The reaction O-Si(SiCl3)Cl2* + H2 → O-SiH(SiCl3)Cl* + HCl (co-reactant's ligand exchange; following O-H* + Si2Cl6 → O-Si(SiCl3)Cl2* + HCl; the grafted Si is bonded to one O of the surface; SiCl3 = trichlorosilyl) on α-cristobalite SiO2(101) at a hydroxyl coverage of 4.9 nm⁻² (one OH per silanol Si) (1.63 nm² cell) was studied in rev-vdW-DF2//r²SCAN+rVV10 (remark: not checked against measurements), where its pre-reaction adsorption energy (negative = energetically favorable) equals -0.08 eV, its E(separated products) − E(separated reactants) equals 0.96 eV, its relative energy of the adsorbed product state before desorption (separated reactants = 0) equals 0.73 eV and its desorption energy of the gas-phase product equals 0.23 eV.

The reaction Ge-H* + SiH2(NEt2)2 → Ge-NEt2* + SiH3(NEt2) (ligand's swap with surface hydrogen) on dimerized Ge(100)-(2×1), θ(H) = 1 ML, one H on every dimer atom (1.28 nm² cell) was studied in ωB97M-V//r²SCAN+rVV10 (remark: not checked against measurements), where its ΔE_ads before reaction (negative if bound) equals -0.78 eV, its energy of reaction between isolated reactants and isolated products equals 0.50 eV, its energy change from separated reactants to products still adsorbed on the surface equals -0.09 eV and its desorption energy of the gaseous product equals 0.60 eV.